Task: estimate the r²SCAN result for ZrNbNiP in P2_1/m, no. 11.
Answer: elastic constant (C11) 350 GPa, elastic constant (C12) 123 GPa, elastic constant (C13) 111 GPa, elastic constant (C22) 321 GPa, elastic constant (C23) 151 GPa and elastic constant (C33) 282 GPa

Q: What does r²SCAN give for Mg3MnTa3N8 in R-3m?
A: The states at Fermi level with spin-orbit coupling is 0.16 per eV per atom and the cohesive energy with spin-orbit coupling is 5.74 eV/atom.

Task: estimate the r²SCAN result for LaIrZn2Al in Imm2, no. 44.
Answer: width of hyperbolic range 0.00 eV and mean interband ε2 from 800 to 2500 nm 51

Task: estimate the r²SCAN result for Na3OsH7 in P4_2/mnm, no. 136.
Answer: bulk modulus 32 GPa

Task: estimate the r²SCAN result for Nb4Mn3Ru in Pmmm, no. 47.
Answer: absorption of a small sphere in water (400 to 700 nm) 7.2 μm²/μm³ and absorption of a small sphere in water (700 to 1350 nm) 2.9 μm²/μm³

Task: estimate the r²SCAN result for Zr2IrSi2 in Immm, no. 71.
Answer: mean Bader basin volume (Zr) 14.3 Å³, mean Bader basin volume (Ir) 23.8 Å³ and mean Bader basin volume (Si) 15.6 Å³

Task: estimate the r²SCAN result for K3Tl2PtO6 in C2/m.
Answer: nearest neighbours (Pt–O) 2.04 Å, nearest neighbours (Tl–O) 2.42 Å and nearest neighbours (K–O) 2.64 Å

Task: estimate the r²SCAN result for BaTaO2N in P4/mmm, no. 123.
Answer: bulk over shear modulus 1.49, longitudinal sound speed 6.64 km/s, transverse sound speed 3.95 km/s, mean sound speed 4.38 km/s, Debye temperature 543 K and minimum lattice thermal conductivity 1.4 W/(m K)

Q: What does r2SCAN+rVV10 give for CsAuI2 in C2/m, no. 12?
A: The electron density of states mass is 0.85 m_e, the effective density of conduction states at 300 K is 2e+19 per cm³, the distance to the next conduction band is 1.17 eV, the hole mass is 1.6 m_e, the hole density of states mass is 3.7 m_e and the effective density of valence states at 300 K is 1.8e+20 per cm³.

Q: What does r²SCAN give for Mg5Cu in P4/mmm, no. 123?
A: The theoretical band gap is 0.00 eV.

Task: estimate the r²SCAN result for FeAu5 in P-62m.
Answer: magnetisation 0.38 T and spin polarisation at Fermi level -26 %

Q: What does HSE give for CsCrUS4 in P-1, no. 2?
A: The theoretical least direct gap is 1.76 eV.

Q: What does r²SCAN give for Sr2RhAg2 in C2/m, no. 12?
A: The nearest neighbours (Rh–Ag) is 2.67 Å and the nearest neighbours (Sr–Rh) is 3.06 Å.

Q: What does r²SCAN give for CuTi4Se8 in F-43m, no. 216?
A: The plasma frequency is 1.84 eV, the rms Fermi velocity is 2.26 ×10⁵ m/s, the resistivity times mean free path is 35.3 ×10⁻¹⁶ Ω m² and the spin polarisation of current is 47 %.

Q: What does r²SCAN give for SrHg3 in P6_3/mmc, no. 194?
A: The formation energy is -0.47 eV/atom.

Q: What does r2SCAN+U give for SrNpZrO6 in P-31c, no. 163?
A: The electrons per atom (filled shells, Np 6d) is 1.6, the band centre from the valence band top (filled shells, Np 6d) is -3.28 eV, the electrons per atom (filled shells, Np 5f) is 3.5, the band centre from the valence band top (filled shells, Np 5f) is -1.42 eV, the electrons per atom (filled shells, Zr 4d) is 1.7 and the band centre from the valence band top (filled shells, Zr 4d) is -2.91 eV.

Task: estimate the r2SCAN+rVV10 result for C5H13ClN2O in P21.
Answer: formation energy -0.39 eV/atom

Q: What does r²SCAN give for cubic antiperovskite Ca3PN?
A: The electrons per atom (filled shells, P 3p) is 4.9, the band centre from the valence band top (filled shells, P 3p) is -1.72 eV, the electrons per atom (filled shells, N 2p) is 5.0 and the band centre from the valence band top (filled shells, N 2p) is -1.58 eV.

Task: estimate the r2SCAN+rVV10 result for Tl3Pb2BiSe6 in C2/m, no. 12.
Answer: colour CIELAB (L*) 71, colour CIELAB (a*) -4, colour CIELAB (b*) -6 and colour CIELAB (C*) 7

Task: estimate the r2SCAN+rVV10 result for Tl2CeBiS4 in P2/m, no. 10.
Answer: nearest neighbours (Bi–S) 2.84 Å, nearest neighbours (Ce–S) 2.85 Å and nearest neighbours (Tl–S) 3.21 Å

Task: estimate the r²SCAN result for Cu2SnP in Pmmn, no. 59.
Answer: resistivity times mean free path along worst axis 11.9 ×10⁻¹⁶ Ω m²

Task: estimate the r²SCAN result for SrCeMoN4 in P21/m.
Answer: theoretical band gap 1.30 eV

Q: What does r²SCAN give for Cu3GeSe2S2 in C2, no. 5?
A: The mean interband ε2 from 800 to 2500 nm is 5.0.

Task: estimate the r2SCAN+rVV10 result for C14H13N3O2S in P-1, no. 2.
Answer: mean Bader basin volume (C) 9.1 Å³, mean Bader basin volume (H) 6.3 Å³, mean Bader basin volume (O) 16.7 Å³, mean Bader basin volume (N) 13.1 Å³ and mean Bader basin volume (S) 24.7 Å³

Task: estimate the r2SCAN+rVV10 result for Tl2BiGaI6 in R3.
Answer: theoretical least direct gap 1.17 eV and theoretical band gap with spin-orbit coupling 0.27 eV

Q: What does r²SCAN give for La2Y3Co2 in C2/m, no. 12?
A: The electrons per atom (filled shells, Co 3d) is 8.0 and the band centre from the Fermi level (filled shells, Co 3d) is -1.95 eV.

Task: estimate the r²SCAN result for Co2AlGe in Fm-3m, no. 225 (remark: metallic, and in good metals electrons carry most of the heat).
Answer: bulk over shear modulus 2.05, longitudinal sound speed 6.43 km/s, transverse sound speed 3.49 km/s, mean sound speed 3.90 km/s, Debye temperature 514 K and minimum lattice thermal conductivity 1.5 W/(m K)

Q: What does r²SCAN give for Li8La7Ge10 in Cmmm, no. 65?
A: The electrons per atom (filled shells, La 5d) is 2.1, the band centre from the Fermi level (filled shells, La 5d) is -1.89 eV, the electrons per atom (filled shells, La 4f) is 0.1, the band centre from the Fermi level (filled shells, La 4f) is -1.19 eV, the electrons per atom (filled shells, Ge 4s) is 1.4 and the band centre from the Fermi level (filled shells, Ge 4s) is -7.85 eV.

Task: estimate the r2SCAN+U result for KSnMoF6 in P3, no. 143.
Answer: distance to the next valence band of its spin 0.19 eV

Q: What does HSE give for C10H12La2O16 in P2_1/c, no. 14?
A: The theoretical band gap is 5.53 eV.

Q: What does r2SCAN+rVV10 give for CuC3N2H4Cl3 in P-1, no. 2?
A: The electrons per atom (filled shells, H 1s) is 0.6, the band centre from the valence band top (filled shells, H 1s) is -7.91 eV, the electrons per atom (filled shells, Cl 3p) is 5.6 and the band centre from the valence band top (filled shells, Cl 3p) is -2.09 eV.

Task: estimate the r²SCAN result for Cm3AsS5Cl2 in Cc.
Answer: electrons per atom (filled shells, S 3p) 4.6, band centre from the valence band top (filled shells, S 3p) -2.07 eV, electrons per atom (filled shells, Cl 3p) 5.4 and band centre from the valence band top (filled shells, Cl 3p) -2.89 eV